Calculated properties

r2SCAN+rVV10 predicts that BaInPRu (P4/nmm, no. 129) has a perceptual lightness L* of 74, a CIE a* of 3, a yellowness (b*) of 8 and a CIE 1976 a,b chroma of 9.